First-principles data

Q: What does DFT-r2SCAN give for ZnIn3AsS4 (P1)?
A: The effective mass of electrons is 0.18 m_0.

Task: estimate the DFT-PBEsol result for AuK₃O₂ (#72).
Answer: effective mass of electrons 1.07 m_0

Task: estimate the DFT (LDA) result for Ca₂OS (#166).
Answer: effective mass of electrons 0.48 m_0

Q: What does TASK give for Al₂Bi₂BaO₇ (#155)?
A: The effective mass of electrons is 0.94 m_0.

Q: What does DFT-r2SCAN give for CsLaLuF7 (Amm2) (remark: doubtful: two programs disagree under PBEsol)?
A: The effective mass of electrons is 0.74 m_0.

Task: estimate the WC result for Mg₃Ba₃SbAs₂H₃ (#146).
Answer: effective mass of electrons 0.28 m_0

Task: estimate the optB86b-vdW result for AlGeTe₃ (#162) (remark: doubtful).
Answer: effective mass of electrons 0.10 m_0

Q: What does DFT (LDA) give for In2Al2AsSb3 (P-4m2)?
A: The effective mass of electrons is 0.03 m_0.